Computed values

## 1T-NbS2
rVV10 results
density of states within about 0.2 eV of the Fermi energy: 0.639 states/eV per atom
Fermi velocity averaged over the Fermi surface: 4.192 10⁵ m/s

## EuPdPtAs2 (space group P4/nmm), -1.5% biaxial strain in the (001) plane
PBE results
net spin moment: 1.36 μB per atom

## Sn2SSe (space group Pmn21)
LDA results
remark: without LO-TO splitting
ω_max(Γ): 248 cm-1

## rhombohedral CuAlTi2O6 (space group R3)
r2SCAN+D3(BJ)-ATM results
lowest Γ-point phonon frequency excluding acoustic modes (imaginary reported as negative): 88.32 cm-1

## monoclinic TiMo2SnS8 (space group C2/m), under uniaxial strain of +2.25% in the [100] direction
PBEsol results
a: 11.70 angstrom
cell parameter along the b axis: 6.439 angstrom
c-axis lattice parameter: 7.381 angstrom
ρ_calc: 4.295 g/cm^3
mean nearest-neighbor separation: 2.419 angstrom
minimum distance from Mo to its nearest neighbors: 2.396 angstrom

## HfTi3O8 (space group Cmmm), +4.5% biaxial strain in the (010) plane
PBE results
hole effective mass (harmonic mean over directions): 2.518 m_0
elastic strain energy: 70.63 meV atom⁻¹
average in-plane stress (σxx + σyy)/2 (tensile > 0): 20.71 GPa

## hexagonal Fe2Si (space group P6_3/mmc)
revPBE results
net spin moment: 1.07 μB per atom

## rhombohedral InGaNAs (space group R3m)
revPBE results
remark: doubtful
density of states within about 0.2 eV of the Fermi energy: 0.306 states/eV per atom
Fermi velocity averaged over the Fermi surface: 3.575 10⁵ m/s

## TiBi2AlO6 (space group R-3), +2.4% biaxial strain in the (0001) plane, other dimensions held
LDA results
density of states within about 0.2 eV of the Fermi energy: 0.290 states/eV per atom

## trigonal PbSiCl6 (space group P312), applied [11-20]–[0001] shear of +0.75%
PBE+D3(BJ) results
remark: doubtful
hole effective mass (harmonic mean over directions): 2.760 m_0

## Ga6AlN7 (space group C2/m)
HSE06+D3(BJ)-ATM results
calculated Eg: 2.02 eV

## orthorhombic ordered Ta0.25Nb0.75O2 (space group Pmmm), biaxially strained by +1% in the (001) plane
r²SCAN results
a: 2.927 angstrom
cell parameter along the b axis: 7.051 angstrom
c-axis lattice parameter: 6.961 angstrom
ρ_calc: 6.792 g/cm^3
mean nearest-neighbor separation: 2.021 angstrom
minimum distance from Ta to its nearest neighbors: 1.989 angstrom

## monoclinic TiRuO4 (space group P2_1/c)
PBE results
net spin moment: 0.11 μB per atom

## trigonal LaScO3 (space group P3m1)
PBEsol results
remark: without LO-TO splitting
ω_max(Γ): 576 cm-1

## tetragonal TiCo2Al2 (space group I4mm), under uniaxial strain of +1% in the [100] direction
PET-OMAD-S (machine-learned potential) results
volume per atom: 12.5 Å³/atom

## orthorhombic CdSTe4 (space group Pmn2_1)
MACE-MPA-0 (machine-learned potential) results
volume per atom: 32.8 Å³/atom

## rhombohedral LaBiAl2O6 (space group R32)
HSE06@PBE results
calculated smallest direct gap: 4.014 eV

## ZrS2, sheet, on the lattice of TiS2
LDA results
lowest Γ-point phonon frequency excluding acoustic modes (imaginary reported as negative): 158.8 cm-1

## rhombohedral ZrSi5C4Ge2 (space group R3)
mBJ results
hole effective mass (harmonic mean over directions): 0.452 m_0

## monoclinic MnI2 (space group C2/m)
rev-vdW-DF2 results
hole effective mass (harmonic mean over directions): 0.663 m_0
maximum local spin moment: 4.295 μ_B
experiment: MnI2 (hexagonal, P-3m1): ordered moment 4.6 μB (for Mn, neutron diffraction)

## monoclinic ordered GeS0.25Se0.75 (space group Pm)
rSCAN results
calculated smallest direct gap: 1.181 eV

## rhombohedral ordered InP0.5Sb0.5 (space group R3m), applied [1-100]–[11-20] shear of +3%
r²SCAN results
remark: doubtful: the gap is so narrow that the bands may be crossed or inverted
calculated smallest direct gap: 0.042 eV

## CuGaSeTe, two-dimensional structure
revPBE results
remark: doubtful
E_vac − EF: 4.69 eV

## Co2Au2In3Al3 (space group Pm), -1.2% biaxial strain in the (001) plane
LDA results
elastic strain energy: 2.841 meV atom⁻¹
average in-plane stress (σxx + σyy)/2 (tensile > 0): -2.143 GPa